DFT results

Q: What does r2SCAN meta-GGA give for Co1 Mn3 Ni4 [C2/m]?
A: The calculated energy gap is 0.00 eV.

Task: estimate the r2SCAN+rVV10 result for Hg1 Lu2 O6 Si1 [C2/c].
Answer: calculated energy gap 2.80 eV